| Formula | Space group | Case | Theory | Remark | Result |
|---|---|---|---|---|---|
| LaMoO4 (lanthanum molybdenum oxide) | Cmcm, no. 63 | (100) surface, outermost layer a half layer of LaMoO4, subsurface LaMoO4 | r²SCAN+U | - | calculated E_g,surf 1.04 eV |
| intermetallic V6ZnAl5 | Immm, no. 71 | (001) surface, outermost layer V2Al, subsurface Al | r2SCAN meta-GGA | - | azimuthally averaged tensile surface stress 2.4 N/m |
| MnMgSi2O6 | C2/c, no. 15 | (010) surface, outermost layer MgO2, subsurface MnO2 | r²SCAN+U | - | surface formation energy 1.08 J m-2 |
| Bi2O9S2 | P-1, no. 2 | (010) surface, outermost layer O, subsurface a half layer of O, a half layer of O and Bi, from the bulk band edges | r2SCAN meta-GGA | - | ionization energy 8.45 eV |
| columbite-type magnesium niobate | - | oxygen interstitial (O_i) | r²SCAN with HSE06 band edges | - | unpaired electron count at charge +3 1; unpaired electron count at charge +2 0.00; unpaired electron count at charge +1 1; unpaired electron count at charge 0 0.00; unpaired electron count at charge -2 0.00 |
| W6Fe6C | Fd-3m | (111) surface, ending in 3 Fe over Fe | r2SCAN meta-GGA | - | workfunction 3.86 eV |
| D022 vanadium trialuminide | I4/mmm, no. 139 | (101) surface, outermost layer a half layer of Al, subsurface Al and V | r2SCAN meta-GGA | - | azimuthally averaged tensile surface stress 2.2 N/m |
| aluminum arsenide | - | diffusion of interstitial vanadium, net charge 0, unpaired electrons: 5 | HSE06 hybrid DFT | - | E_mig for diffusion in three dimensions 0.96 eV |
| hexagonal YGaO3 | P63cm | (21-30) surface, ending in half a plane of O over 0.5 Ga (out of YGaO), half a plane of O, YGa0.5O2 (out of YGaO3) and YGaO3 and, on the other side, ending in Ga0.5O (out of YGaO3) over half a plane of O, YGa0.5O (out of YGaO), half a plane of O and YGaO3 | r2SCAN meta-GGA | - | surface energy averaged over both terminations 0.99 J m-2; position of filled surface states above the valence band edge 0.32 eV; mean direction-averaged surface stress (tensile positive) 1.0 N/m |
| CaSc2TiO6 (calcium scandium titanium oxide) | R3, no. 146 | thulium substitutional on calcium (Tm_Ca), in the growth limit that most favours this defect | r²SCAN with HSE06 band edges | further charges may be stable | formation energy in the +1 charge state with the Fermi level at the valence band maximum -3.93 eV; formation energy in the 0 charge state with the Fermi level at the valence band maximum 0.18 eV |
| monoclinic zirconium oxide | - | diffusion of interstitial nickel, doubly positive | RPA+ on r²SCAN's orbitals | At the highest saddle the closed shell isn't the lowest electronic state; If the spin changes on the way, to 2 unpaired electrons, the barrier in r2SCAN could be as low as 3.06 eV; If the spin changes on the way, to 2 unpaired electrons, the barrier in HSE06 could be as low as 2.79 eV; this method missed its lab check | migration barrier in the (1 0 0) plane 3.66 eV |
| intermetallic Ba4Sr8Ca | R-3m, no. 166 | (10-11) surface, outermost layer Sr, subsurface Ba, Sr, Sr, Ba, Sr and Ca | r2SCAN meta-GGA | - | workfunction 2.46 eV |
| inverse spinel zinc orthostannate | P4122, no. 91 | (100) surface, outermost layer a half layer of Zn2O4, subsurface ZnSn | r2SCAN meta-GGA | - | azimuthally averaged tensile surface stress 0.3 N/m |
| BiOSe | I4/mmm, no. 139 | (103) surface, outermost layer OSe, subsurface 2 Bi | r2SCAN meta-GGA | - | surface formation energy 0.45 J m-2 |
| (benzene)tricarbonylchromium | P21/m, no. 11 | oxygen vacancy defect (Vac_O), crystallographic site 4f, (x, y, z) = (0.43, 0.06, 0.28) | r²SCAN+rVV10 with HSE06 band edges | - | acceptor level (0/-1) above E_v 3.72 eV; acceptor level (0/-1) below E_c 0.45 eV |
| vanadium oxyphosphate | P4/n, no. 85 | (001) surface, outermost layer O, subsurface V, from the bulk band edges | r²SCAN+rVV10 | - | ionization energy 8.90 eV |